Simulation summary

1. orthorhombic TaNb3N4 (No. 25), neutral antisite Nb on the Ta sublattice (NbTa), 32 atoms/cell: r2SCAN meta-GGA average displacement of first-nearest-neighbor atoms away from the defect site 0.014 angstrom, maximum displacement of a host atom from its unrelaxed position 0.016 angstrom
2. rhombohedral SnSiC2 (No. 160), (11-20)-oriented surface, d_slab = 6.7 Å: DFT (PBE) ionization potential (IP) 4.97 eV
3. cubic SrF2 (Fm-3m), (111) surface, 10.0 Å film: WC ionization potential (IP) 7.42 eV; vs expt.: SrF2 (Fm-3m): ionisation energy = 10.96 eV (printed as work function, Fermi energy plus half the gap)
4. C14 Laves phase HfCr2, neutral Hf vacancy (VHf), hafnium-rich, 36 atoms/cell: MACE-MPA-0 (machine-learned potential) defect formation energy 3.85 eV
5. Al3PAs2 (P3m1), (11-20) surface, 9.9 Å film: r2SCAN meta-GGA mean distance to the closest neighbouring atom 2.388 angstrom, slab thickness between the outermost nuclei 8.462 angstrom, shortest interatomic contact 2.310 angstrom
6. tetragonal Ti2CN (No. 123), P replacing C (PC), 1 out of 8: MACE-MPA-0 (machine-learned potential) substitution energy 1.46 eV
7. NaS (Cmcm), Ca substituting for Na (site 2 of 2), under +1.5% of biaxial strain in the (11-20) plane, 6.25% Ca: DFT (PBE) calculated max. energy gap near EF 1.032 eV, calculated HOMO-LUMO energy gap ΔEHL 0.000 eV
8. trigonal rubidium hexafluorostannate (Rb2SnF6) (No. 164), (10-10)-oriented surface, d_slab = 5.4 Å: DFT (PBE) ionization potential (IP) 7.12 eV
9. In5GaN6 (P3m1), neutral In vacancy (site 2 of 5), 36-atom cell: DFT (PBEsol) net spin magnetic moment per cell 3 μ_B, largest local magnetic moment (spin contribution) 0.567 μ_B
10. hexagonal tin dioxide (SnO2) (No. 186), isolated sheet, 2L: DFT-LDA me* 0.28 m0
11. NiSi2 (Fm-3m), (111) surface, 15.7 Å film: WC (remark: doubtful: it includes the strain energy of another functional's geometry) specific surface energy 1.19 J m-2
12. rhombohedral InAlNSb (No. 160), (11-20)-oriented surface, d_slab = 5.8 Å: PET-MAD-S 1.6 (machine-learned potential) specific surface energy 0.48 J m-2